Calculated properties

Q: What does DFT-PBEsol give for interstitial hydrogen in the Σ9 (221)[1-10] symmetrical tilt boundary of CsCl-structured RuAl (segregant areal density 1.25 nm^-2) (remark: not checked against measurements)?
A: The energy of segregation from the same kind of site in bulk RuAl to the most stable site (negative if bound) is -0.43 eV.